Calculated properties

Compound & Symmetry & System & Theory & Surface energy [J/m²] \\
\hline
Ge4C & C2/m & (110)-oriented surface, film thickness 10.8 Å & PBEsol & 0.95 \\